ZnInCd3 (Cm), keeping the ZnInGa3 lattice | HSE06 (remark: without LO-TO splitting) | top zone-centre optical mode: 271 1/cm
HfZr4Ag (P4/mmm) | HSE06 (remark: without LO-TO splitting) | top zone-centre optical mode: 189 1/cm
Pd2MgCu3 (P4/mmm) | HSE06 (remark: without LO-TO splitting) | top zone-centre optical mode: 270 1/cm
ordered PbS0.25Se0.5Te0.25 (Cmmm) | PBEsol (remark: without LO-TO splitting) | top zone-centre optical mode: 168 1/cm
YPt (Cmcm) | SevenNet-l3i5 (machine-learned potential) (remark: without LO-TO splitting) | top zone-centre optical mode: 147 1/cm
Cs4RbCuO2Te (P4/mmm), +3.38% shear, axes [110] and [001] | PBEsol (remark: without LO-TO splitting) | top zone-centre optical mode: 608 1/cm
Heusler TiRu2Sn (Fm-3m) | HSEsol (remark: without LO-TO splitting) | top zone-centre optical mode: 248 1/cm
LaCu4In (F-43m), biaxially strained by +2% in the (001) plane, cell otherwise fixed | PET-OMat-S (machine-learned potential) (remark: without LO-TO splitting) | top zone-centre optical mode: 192 1/cm
pyrite-type SiN2, uniaxially strained by -2% along [111] | r2SCAN (remark: without LO-TO splitting) | top zone-centre optical mode: 1056 1/cm
WRuCoPd (Pmmm) | PET-OMat-S (machine-learned potential) (remark: without LO-TO splitting) | top zone-centre optical mode: 227 1/cm
ordered Ba0.5Ca0.5InAs0.5P0.5 (C2/m), keeping the BaCaAg2AsP lattice | PBEsol (remark: without LO-TO splitting) | top zone-centre optical mode: 309 1/cm
SrCa2Ga4 (Immm), (001)-plane biaxial strain: +3.6% | r2SCAN (remark: doubtful: the k-mesh, or the interpolation on it, may be too coarse; without LO-TO splitting) | top zone-centre optical mode: 203 1/cm